Calculated properties

Crystal & Symmetry & Case & Theory & Remark & Result \\
\hline
CdBiS$_{2}$I & C2/m & - & DFT (r2SCAN) & doubtful & m$_{h}$* (harmonic average over directions) 0.579 m0 \\
B3N2P & I-4m2 & - & MGGAC & doubtful & m$_{h}$* (harmonic average over directions) 0.303 m0 \\
ScAsS2 & P1 & - & DFT (PBEsol) & - & m$_{h}$* (harmonic average over directions) 0.793 m0; Voigt–Reuss–Hill shear modulus 16.44 GPa; E$_{Hill}$ 43.10 GPa; ν (Hill average) 0.311; v$_{L}$ (polycrystal) 4.231 km/s \\
SiGeSe$_{4}$O$_{12}$ & P$\bar{1}$ & - & DFT (LDA) & doubtful & m$_{h}$* (harmonic average over directions) 3.675 m0 \\
SrMgHgN$_{2}$ (strontium magnesium mercury nitride) & I4mm & - & DFT (r2SCAN) & - & m$_{h}$* (harmonic average over directions) 0.613 m0 \\
RbVOBr$_{3}$Cl & P1 & - & DFT (PBEsol) & doubtful & m$_{h}$* (harmonic average over directions) 2.081 m0 \\
Cd$_{5}$ZnS$_{4}$Se$_{2}$ & P3m1 & - & DFT (r2SCAN) & - & m$_{h}$* (harmonic average over directions) 0.409 m0 \\
Ga$_{2}$AlNP$_{2}$ & Imm2 & - & AK13 & - & m$_{h}$* (harmonic average over directions) 0.365 m0 \\
CdIn$_{2}$GeO$_{6}$ & R$\bar{3}$ & - & DFT (r2SCAN) & - & m$_{h}$* (harmonic average over directions) 1.627 m0; Voigt–Reuss–Hill shear modulus 69.39 GPa; E$_{Hill}$ 180.8 GPa; c$_{11}$ 299.9 GPa; c$_{12}$ 141.5 GPa \\
CsMg4PAs2 & P4/mmm & - & optPBE-vdW & - & m$_{h}$* (harmonic average over directions) 1.073 m0; Voigt–Reuss–Hill shear modulus 20.47 GPa; E$_{Hill}$ 49.95 GPa; c$_{11}$ 81.09 GPa; c$_{12}$ 14.56 GPa \\
K$_{3}$AlGa$_{2}$Sb$_{3}$H$_{3}$ & Cm & - & DFT (LDA) & doubtful & m$_{h}$* (harmonic average over directions) 0.165 m0 \\
half-Heusler ZrIrSb & - & - & MN12-L & - & m$_{h}$* (harmonic average over directions) 0.346 m0 \\
Sc2InAlN4 & P3m1 & - & TASK & - & m$_{h}$* (harmonic average over directions) 0.675 m0 \\
SrTiN$_{2}$ (strontium titanium nitride) & I$\bar{4}$2d & - & r2SCAN+D3(BJ)-ATM & - & m$_{h}$* (harmonic average over directions) 1.286 m0; largest normal-mode wavenumber at the simulation cell's Brillouin-zone center 836.8 cm⁻¹ \\
Rb$_{2}$NaIrCl$_{6}$ (rubidium sodium iridium chloride) & Fm$\bar{3}$m & - & WC & - & m$_{h}$* (harmonic average over directions) 2.269 m0 \\
CuSc$_{2}$AsS$_{2}$ & I$\bar{4}$m2 & - & N12 & - & m$_{h}$* (harmonic average over directions) 1.188 m0; Voigt–Reuss–Hill shear modulus 11.26 GPa; E$_{Hill}$ 32.00 GPa; c$_{11}$ 97.00 GPa; c$_{12}$ 49.36 GPa \\
KCd$_{2}$InSe$_{4}$ (potassium cadmium indium selenide) & I$\bar{4}$2m & - & DFT (PBEsol) & doubtful: it relaxed to a cell whose proportions differ from the given one's by over 8% & m$_{h}$* (harmonic average over directions) 0.357 m0; Voigt–Reuss–Hill shear modulus 6.16 GPa; E$_{Hill}$ 17.33 GPa; ν (Hill average) 0.406; v$_{L}$ (polycrystal) 2.886 km/s \\
InBr$_{2}$I & C2/m & - & r2SCAN+rVV10 & doubtful & m$_{h}$* (harmonic average over directions) 0.667 m0 \\
Pb$_{2}$H$_{2}$O$_{2}$ClBr & P3m1 & - & OFR2 & - & m$_{h}$* (harmonic average over directions) 1.780 m0 \\
Ca3Se2Te & P-3m1 & - & DFT (r2SCAN) & - & m$_{h}$* (harmonic average over directions) 0.448 m0 \\
K$_{2}$BeGeTe$_{4}$ & I$\bar{4}$ & - & DFT (LDA) & - & m$_{h}$* (harmonic average over directions) 0.396 m0 \\
Na$_{2}$SrBiF (sodium strontium bismuth fluoride) & P4/mmm & - & DFT (LDA) & doubtful: the gap is so narrow that the bands may be inverted & m$_{h}$* (harmonic average over directions) 0.205 m0 \\
BaZn3O4 & Cmmm & - & HSE12s & doubtful & m$_{h}$* (harmonic average over directions) 0.781 m0 \\
CsN$_{3}$ (cesium azide) & R$\bar{3}$m & - & mBJ & doubtful & m$_{h}$* (harmonic average over directions) 3.561 m0 \\
MgY2HfO6 & R-3 & - & DFT (r2SCAN) & - & m$_{h}$* (harmonic average over directions) 1.300 m0 \\
Mg$_{2}$LuNbO$_{6}$ (magnesium lutetium niobium oxide) & R3 & - & optB86b-vdW & doubtful & m$_{h}$* (harmonic average over directions) 1.893 m0 \\
Cs2RbK3At6 & Cm, monoclinic & - & DFT (PBEsol) & - & m$_{h}$* (harmonic average over directions) 0.864 m0; Voigt–Reuss–Hill shear modulus 4.64 GPa; E$_{Hill}$ 12.08 GPa; largest normal-mode wavenumber at the simulation cell's Brillouin-zone center 110.7 cm⁻¹; energy relative to the composition-weighted average of CsK$_{2}$At$_{3}$ and CsRb$_{2}$At$_{3}$ in their P$\bar{3}$m1 forms 0.780 meV/atom; ν (Hill average) 0.301 \\
LiGaSTe & Cc & - & DFT (LDA) & doubtful & m$_{h}$* (harmonic average over directions) 0.456 m0 \\
CdZn$_{2}$S$_{3}$ (cadmium zinc sulfide) & P3m1 & (11$\bar{2}$0) in-plane biaxial strain of +2.4% & DFT (LDA) & - & m$_{h}$* (harmonic average over directions) 0.402 m0; elastic strain energy 9.685 meV/atom; mean biaxial stress (tension positive) 3.202 GPa \\
CsRbIn$_{2}$O$_{4}$ (cesium rubidium indium oxide) & I$\bar{4}$ & - & r2SCAN+D4 & - & m$_{h}$* (harmonic average over directions) 2.168 m0; largest normal-mode wavenumber at the simulation cell's Brillouin-zone center 677.3 cm⁻¹ \\
Mg$_{3}$Ge$_{2}$ZnO$_{6}$ & Pm & - & DFT (LDA) & - & m$_{h}$* (harmonic average over directions) 2.370 m0 \\
Y2SiC2N6 & C2/m & - & vdW-DF-C09 & - & m$_{h}$* (harmonic average over directions) 1.244 m0 \\